We ran WC on the neutral Bi_S defect in AuBiOS (Cmme, No. 67) (periodic cell with 32 atoms) and found that its N(E) within ~0.4 eV of E_F is 0.159 states/eV per atom.

When the Ag_Ni defect in BaNi2Al9 (P6/mmm, No. 191) (site fraction 1/4) is calculated with TM, the N(E) within ~0.4 eV of E_F is 0.378 states/eV per atom.

When ScPdGe (P31m) is calculated with DFT-r2SCAN, the N(E) within ~0.4 eV of E_F is 0.508 states/eV per atom.

When the neutral O_i defect in YRhPtSi2 (I-4m2, No. 119) (periodic cell with 25 atoms) is calculated with BEEF-vdW, the N(E) within ~0.4 eV of E_F is 0.507 states/eV per atom.

When the N_C defect (site 5 of 7) in V2Nb3Ta2C7 (R3m, No. 160) (doped with 14.3% nitrogen) is calculated with r²SCAN+SOC, the N(E) within ~0.4 eV of E_F is 0.444 states/eV per atom.

When Mg3RhAl3Si2 (P31m, No. 157) is calculated with DFT-HSE06, the N(E) within ~0.4 eV of E_F is 0.293 states/eV per atom.

When the neutral V_Y defect in YPd5Ga (P4/mmm, No. 123) (periodic cell with 28 atoms) is calculated with vdW-DF-cx, the N(E) within ~0.4 eV of E_F is 0.677 states/eV per atom.

We ran SCAN+rVV10 on Co substituting for Cu (site 1 of 2) in La3Cu2BiO8 (P4mm) (1 in 4) and found that its N(E) within ~0.4 eV of E_F is 0.128 states/eV per atom and its largest local magnetic moment (spin contribution) is 2.275 μB.

We ran DFT-r2SCAN on the neutral V_Cu defect (9-fold site) in AgCu2Al (P4mm, No. 99) (periodic cell with 32 atoms) and found that its N(E) within ~0.4 eV of E_F is 0.264 states/eV per atom.

We ran r²SCAN+SOC on W substituting for Sc (3-fold site) in Sc4GaN3 (P63/mmc) (12.5% W) and found that its N(E) within ~0.4 eV of E_F is 0.284 states/eV per atom.

We ran optB88-vdW on the In_Zn defect in PdCuZnAl (P4mm, No. 99) (site fraction 1/8) and found that its N(E) within ~0.4 eV of E_F is 0.276 states/eV per atom.

We ran DFT-HSE06 on the neutral Au_i defect in YAu2Si2 (I4/mmm, No. 139) (periodic cell with 25 atoms) and found that its N(E) within ~0.4 eV of E_F is 0.213 states/eV per atom.

We ran DFT (LDA) on a neutral Ru-on-P antisite (next to 8 Ru and 1 Ti) in TiRu3P2 (Pmc21) (24-atom cell) and found that its N(E) within ~0.4 eV of E_F is 0.567 states/eV per atom.

We ran DFT-HSE06 on the Be_Si defect in linzhiite (FeSi2) (site fraction 1/16) and found that its N(E) within ~0.4 eV of E_F is 0.129 states/eV per atom.

When Ba2AuS3 (C2/m, No. 12) is calculated with DFT-PBEsol, the N(E) within ~0.4 eV of E_F is 0.098 states/eV per atom.

We ran optB88-vdW on Y3Zn2Al3 (Cmcm) and found that its N(E) within ~0.4 eV of E_F is 0.705 states/eV per atom.